{"compound": "CsK2InCl6", "space_group": "R3", "system": "(0001) in-plane biaxial strain of +1%", "method": "DFT (r2SCAN)", "lowest optical phonon frequency at Γ (imaginary shown as negative) [cm^-1]": 39.31, "relative permittivity εr (electronic contribution, averaged over directions)": 2.394, "mean long-wavelength refractive index": 1.547, "birefringence (ne − no)": -0.007}
{"compound": "YNi2", "space_group": "Fd-3m", "method": "DFT-PBEsol", "lowest optical phonon frequency at Γ (imaginary shown as negative) [cm^-1]": 132.0}